Sr2CuAtO6 (C2/m) was studied in hybrid DFT (HSE06), where its theoretical E_gap equals 0.00 eV. Within hybrid DFT (HSE06), beta-Ca2(SO4)2·H2O is found to have a theoretical E_gap of 7.65 eV. AgNO2 (Imm2) was studied in GW (G0W0@r²SCAN), where its theoretical E_gap equals 3.26 eV. Within hybrid DFT (HSE06), Pb2Pm2O7 (Fd-3m) (remark: 4f levels left out) is found to have a theoretical E_gap of 2.22 eV. Within hybrid DFT (HSE06), Cs2RbBAs2 (C2/c) is found to have a theoretical E_gap of 2.14 eV. Cs2PtC2 (P-3m1) was studied in hybrid DFT (HSE06), where its theoretical E_gap equals 1.93 eV. Within hybrid DFT (HSE06), silicon(IV) oxide (Cmcm) is found to have a theoretical E_gap of 7.26 eV. In the lab, SiO2 (amorphous, fused silica) shows a band gap of 8.9 eV. RbLiErCl5 (C2/c) was studied in hybrid DFT (HSE06) (remark: 4f levels left out), where its theoretical E_gap equals 6.44 eV.